First-principles data

Q: What does DFT-r2SCAN give for CsLiI2 in P4/nmm?
A: The unit cell dimension a is 5.622 angstrom and the cell parameter along the c axis is 10.65 angstrom.

Q: What does DFT-r2SCAN give for Cd2ZnTe3 in C2?
A: The unit cell dimension a is 14.35 angstrom, the length of lattice vector b is 6.398 angstrom, the cell parameter along the c axis is 9.070 angstrom and the lattice parameter β (conventional cell) is 108.6 °.